| Compound | Space group | Case | Theory | Remark | Result |
|---|---|---|---|---|---|
| silver monochloride | R3m | point defect Se_Cl (site 2 of 4), substituted fraction x = 1/16 | HSE06 | doubtful: it includes the strain energy of another functional's geometry | energy of substitution 2.50 eV |
| K₂PdS₂ | Immm | point defect Sb_Pd, substituted fraction x = 1/7 | AM05 | - | total spin moment ms of the cell 1 μB; max. atomic spin moment ms 0.384 μB |
| BeCdZnTe₃ | P3m1 | - | PBEsol | - | elastic stiffness c13 30.55 GPa; elastic stiffness c33 98.19 GPa; elastic stiffness c44 19.11 GPa; ν_VRH 0.305; longitudinal wave velocity of the polycrystalline aggregate 3.712 km s⁻¹; S-wave velocity of the polycrystalline material 1.967 km s⁻¹ |
| PbSbO₂I | Cmcm | - | r2SCAN | - | E_form -1.27 eV per atom |